First-principles data

1. rhombohedral Co₃Y (No. 166): r2SCAN optical absorption per unit volume of a small spherical particle in water between 400 and 700 nm 14 μm²/μm³, optical absorption per unit volume of a small spherical particle in water between 700 and 1350 nm 4.4 μm²/μm³
2. monoclinic Pt₈SiB₂ (No. 12): r2SCAN optical absorption per unit volume of a small spherical particle in water between 400 and 700 nm 15 μm²/μm³, optical absorption per unit volume of a small spherical particle in water between 700 and 1350 nm 4.8 μm²/μm³